Computed values

When ordered Sn$_{0.5}$Ge$_{0.5}$F$_{3}$ [R$\bar{3}$, rhombohedral] (spin-restricted) is calculated with r2SCAN, the mean atomic volume is 15.4 Å^3/atom.